crystal	space group	system	method	remark	result
Ge	-	nearest-neighbor Vac_Ge–Se_Ge pair, in the lowest-energy configuration along its migration path	GGA-PBEsol	the same calculation in r2SCAN missed its lab check	relaxation volume in charge state -2 with the Fermi level at the valence band maximum -15.1 Å³; relaxation volume at charge -2, Fermi level at the bottom of the conduction band -29.3 Å³
neutral B atom interacting with a neutral Lu atom in vacuum	-	lowest-energy electronic state found	scalar-relativistic r²SCAN	-	energy spacing of the two most stable electronic configurations identified at an interatomic distance of 1.5 Å 0.50 eV; energy spacing of the two most stable electronic configurations identified at an interatomic distance of 1.6 Å 0.02 eV; energy spacing of the two most stable electronic configurations identified at an interatomic distance of 1.8 Å 0.18 eV; energy spacing of the two most stable electronic configurations identified at an interatomic distance of 2 Å 0.66 eV
amorphous In-Ga-Zn-O (In:Ga:Zn = 4:1:1)	-	In atom (neighbours O at 2.04, 2.12, 2.12 and 2.31 Å; H at 1.87 Å; nearest metal Zn at 3.19 Å; 1.87 Å from the defect) at an O vacancy holding one H (charge +1; as H on metal; the missing O was bonded to 3 In and 1 Zn; nearest metals In at 2.0 Å, In at 2.2 Å, Zn at 2.3 Å, In at 2.4 Å and Zn at 3.2 Å)	r²SCAN ΔSCF	not checked against measurements; a learned potential made the glass; without the cell's charged background, about 0.2 eV higher per unit of positive charge	In 3d core-level binding energy shift relative to the In average in the defect-free film 0.19 eV
HCO(ads) → CH(ads) + O(ads) on Al-terminated Al3Ta(110)	-	-	r²SCAN+rVV10//rev-vdW-DF2	the same calculation in rev-vdW-DF2 missed its lab check	E_a from the adsorbed reactant 0.10 eV
the gas-phase dissociation PS⁻ → P⁻ + S	-	-	ωB97M-V//ωB97X-D3(BJ)	not checked against measurements	0 K dissociation energy 5.31 eV
gaseous OsMe4	-	name: tetramethylosmium	B2GP-PLYP-D3(BJ)//ωB97X-D3(BJ)	not checked against measurements	IE_v 7.22 eV; adiabatic ionisation energy 7.13 eV; adiabatic electron affinity (EA_a) 0.13 eV; VDE (anion) 1.33 eV
low-cristobalite SiO2(101) with 4.9 single silanol groups per square nanometre	-	reaction O-H* + AlMe3 → O-AlMe2* + CH4 (first ligand exchange), 1.63 nm² surface cell	transition-state theory on ωB97M-V//r²SCAN+rVV10	r2SCAN+rVV10 missed its lab check on barriers	log10(rate/s⁻¹) per free site from the gas at 1 Torr, 200 °C 4.4; log10(rate/s⁻¹) per free site from the gas at 1 Torr, 300 °C 3.6; log10(rate/s⁻¹) per free site from the gas at 1 Torr, 400 °C 3.0; log10 of the rate coefficient in s⁻¹ for crossing the barrier out of the adsorbed state at 100 °C 6.0; log10 of the rate coefficient in s⁻¹ for crossing the barrier out of the adsorbed state at 200 °C 7.5; log10 of the rate coefficient in s⁻¹ for crossing the barrier out of the adsorbed state at 300 °C 8.5
bare Ru(0001)	-	TaCl5 adsorbed on a full inhibitor layer of aniline (bound by aniline → C6H6N* + ½ H2; 1.9 per nm²), less one molecule per cell,, 1.57 nm² cell	rev-vdW-DF2//r²SCAN+rVV10	not checked against measurements	adsorption energy of the intact molecule, negative when bound -3.56 eV
gaseous RuO2H2	-	name: dihydridodioxoruthenium	ωB97M-V//ωB97X-D3(BJ)	not checked against measurements; the double hybrid and the other functionals disagree	IE_v 11.21 eV
gas-phase electron-impact dissociative ionization e + SbHBr → SbH⁺ + Br + 2e	-	-	r²SCAN-D4//ωB97X-D3(BJ)	not checked against measurements	thermodynamic threshold energy at 0 K 11.55 eV
neutral K atom interacting with a neutral Tc atom in vacuum	-	lowest unrestricted SCF solution located	scalar-relativistic CCSD(T)	unlike r2SCAN's	difference between the numbers of majority- and minority-spin electrons at 1 Å 0.00; difference between the numbers of majority- and minority-spin electrons at 1.5 Å 2; difference between the numbers of majority- and minority-spin electrons at 1.6 Å 2; difference between the numbers of majority- and minority-spin electrons at 2 Å 2
amorphous InGaZnO4 generated with a cooling rate of 3 K/ps	-	Ga atom (bonded to 4 O; 3.08 Å from the defect) at interstitial H (charge -1; as a hydroxyl; nearest metals Ga at 2.4 Å, In at 2.6 Å, Ga at 2.7 Å, Ga at 2.9 Å and Zn at 3.1 Å)	r²SCAN	such values missed their lab check; a learned potential made the glass; metals trap two of the electrons, and in HSE06 such forms are almost never as stable as charge +1	⁷¹Ga C_Q 20.8 MHz; quadrupole asymmetry parameter η 0.86
Si	-	Ta_i, total spin moment of 2 μB in the +1 charge state and 1 μB in the 0 charge state	HSE	the spin is unsure; from an extrapolated curve; such barriers missed their lab check, and real ones can be far lower	classical electron-capture energy barrier from the crossing of the configuration-coordinate curves, initial charge +1 0.64 eV; height of the crossing point above the initial-state minimum in the configuration coordinate diagram, hole capture at q = 0 1.14 eV
CH3C(CH)(CH3)NH2 on Rh(111)	-	-	RPBE//rev-vdW-DF2	the same calculation in rev-vdW-DF2 missed its lab check	formation energy w.r.t. CH4(g) + NH3(g) + H2(g) 3.91 eV
AlFI3* on γ-TiAl(110) with Al termination	-	-	rev-vdW-DF2	-	shortest F–Al bond length between adsorbate and surface 1.92 angstrom; shortest I–Al bond length between adsorbate and surface 3.05 angstrom; intra-adsorbate Al–F bond length 1.76 angstrom; largest Al-I bond length inside the adsorbate 2.58 angstrom
gas-phase dissociative ionization e⁻ + Mg(NEtMe)(OH) → Mg(OH) + NEtMe⁺ (rearranged) + 2 e⁻	-	-	B2GP-PLYP-D3(BJ)//ωB97X-D3(BJ)	not checked against measurements	thermodynamic threshold energy at 0 K 8.07 eV
amorphous In-Ga-Zn oxide (In:Ga:Zn = 4:2:3)	-	O atom (bonded to 3 In and 1 Zn; 3.37 Å from the defect) at an O vacancy (charge 0; the missing O was bonded to 3 In and 1 Zn; nearest metals In at 1.7 Å, In at 2.1 Å, Zn at 2.4 Å, In at 2.7 Å and Zn at 3.1 Å)	HSE06 on r²SCAN geometries	such values missed their lab check; a learned potential made the glass; it may ionize in a larger cell	electric quadrupole coupling constant C_Q of the O-17 nucleus 2.85 MHz
α-Al2O3	#167	nearest-neighbor Vac_O–Cl_O pair, charge 0, spin 1/2, about C1 symmetry, nucleus: Al with 5 O at 1.86 to 2.05 Å, 2.43 Å from the atom with the most spin	HSE	the isotropic part lacks core polarization	smallest-magnitude principal value of the ²⁷Al hyperfine tensor 516 MHz; intermediate-magnitude principal component of A(²⁷Al) 517 MHz; largest-magnitude principal component of A(²⁷Al) 584 MHz
gas-phase IrBr(CO)2 fragmentation yielding IrBr(CO) and CO	-	-	PBE0-D3(BJ)//ωB97X-D3(BJ)	not checked against measurements; includes a large, rough spin-orbit shift	ΔE_diss(0 K) 2.68 eV
beta-Si3N4	#176	H_i, charge state +1, C3 symmetry	HSE06 at r²SCAN's lattice	-	H–N bond length at the defect 1.073 angstrom; H···N distance from the defect H atom to the nearest acceptor it points toward 1.627 angstrom
Na_i in amorphous Al2O3	-	midgap Fermi level	PBEsol on r²SCAN geometries	not checked against measurements; a learned potential made the glass	thermodynamically stable charge state 1 e
Al1 Cu3	#59	vacancy-mediated Cu self-diffusion jump, initial site Cu 2b, final site Cu 4e, d = 2.57 Å, fractional Δr = (0, -0.25, 0.5), b > a	GGA-PBEsol	not checked against measurements	migration barrier 0.65 eV; reverse migration barrier 0.69 eV
wurtzite Zn0.67Mg0.33O with 6.25% uncompensated vacancies on the oxygen sublattice	-	stress-free, one Zn32Mg16O45 SQS, homogeneous ferroelectric reversal along the path through the layered-hexagonal nonpolar reference	r²SCAN+rVV10	not checked against measurements	ferroelectric switching barrier 61.5 meV per formula unit; reaction energy of polarization switching, E_final − E_initial, without dopant rearrangement 0.4 meV per formula unit; half the switched polarization along c 83.8 μC/cm²
amorphous In-Ga-Zn oxide (In:Ga:Zn = 1:2:1)	-	O atom (neighbours Ga at 1.82 Å (which has 4 O), In at 2.11 Å (5 O), In at 2.14 Å (4 O); 3.98 Å from the defect) at an O vacancy holding one H (charge 0; as H on metal; the missing O was bonded to 1 In, 1 Ga and 1 Zn; nearest metals Ga at 1.8 Å, In at 2.1 Å, Zn at 2.5 Å, Ga at 2.9 Å and Zn at 3.1 Å)	HSE06 on r²SCAN geometries	not checked against measurements; a learned potential made the glass; it may ionize in a larger cell; this form is never the stable one in HSE06	Fermi contact coupling A_iso of ¹⁷O -111 MHz; smallest-magnitude principal component of the oxygen-17 hyperfine interaction -102 MHz; principal ¹⁷O HFCC (middle in magnitude) -103 MHz; ¹⁷O hyperfine principal value (largest in magnitude) -129 MHz